Simulation summary

* Li3AlP2 in P-4m2, no. 115: r²SCAN+rVV10 volume 16 Å³/atom
* AcGaF6 in R-3m, no. 166: r²SCAN+rVV10 volume 13 Å³/atom
* ThOsGe2 in Cmcm, no. 63: r²SCAN formation energy -0.5 eV/atom
* CuAuS in Cmme, no. 67: r²SCAN formation energy -0.1 eV/atom
* Lu3B2N4 in Immm, no. 71: r²SCAN, for the best-conducting or the mean polarisation photon energy at which transitions between bands give an ε2 of 1 for the best-conducting or the mean polarisation 0.35 eV, energy of the lowest plasmon for the best-conducting or the mean polarisation 15.12 eV
* HAsO2 in Pc, no. 7: r²SCAN+D4 density 3.47 g/cm³
* BaGaSiH in P3m1, no. 156: r²SCAN+rVV10 net magnetic moment 0.0 μB/atom
* Lu2HgS4 in Fd-3m, no. 227: r²SCAN net magnetic moment 0.0 μB/atom
* KBiTi2O6 in C2/m, no. 12: HSE (remark: without LO-TO splitting) highest zone-center phonon frequency 626 cm-1
* Zr2Se3 in R-3m, no. 166: r²SCAN+D4, from the optical spectrum plasma energy of the free electrons 2.75 eV
* YIr3Ga2 in P6mm, no. 183: r²SCAN highest vibration at Γ, without the longitudinal shift 291 cm⁻¹, lowest optical vibration 56 cm⁻¹, frequency of Y in step with its own copies 100 cm⁻¹
* LuOI in P4/nmm, no. 129: r²SCAN+D4 lowest optical vibration at Γ 49 cm⁻¹, highest vibration at Γ, with the longitudinal shift 565 cm⁻¹
* RbNaTe in P4/nmm: DD-RSH-CAM with spin-orbit coupling calculated band gap 3.5 eV
* RbLa(CN2)2 in R-3m, no. 166: r²SCAN+rVV10 volume 19 Å³/atom
* In3Te4Cl in Cm, no. 8: r²SCAN+rVV10 density 5.19 g/cm³, energy above competing phases 17 meV/atom, cohesive energy 2.98 eV/atom
* HgZn3O4 in C2/c: HSE calculated least direct gap 2.32 eV
* CoSiP3 in P21, no. 4: r²SCAN net magnetic moment 0.0 μB/atom
* CsAuS in Cmcm: HSE net magnetic moment 0.0 μB/atom
* SrHg2Al2 in I4/mmm, no. 139: r²SCAN formation energy -0.4 eV/atom
* Rb2TlSn3F9 in Pm, no. 6: r²SCAN calculated least direct gap 3.36 eV
* Rb3LuGe3O9 in Pna21, no. 33: r²SCAN (remark: without LO-TO splitting) highest zone-center phonon frequency 869 cm-1
* cation-ordered orthorhombic ZnTiN2: r²SCAN, averaged at 300 K mean hole mass 1.66 mₑ
* SrZn2Al2 in I4/mmm, no. 139: r²SCAN share of sunlight that a flat surface absorbs 38 %, plasmonic quality −ε1/ε2 at 633 nm 0.00, reflectance at 633 nm 54 %, transmittance of daylight through a film 10 nm thick 21 %, contrast of the reflectance between polarisations at 633 nm 14 points
* Ca2Sn in Pnma, no. 62: r²SCAN+rVV10, averaged at 300 K mean hole mass 0.35 mₑ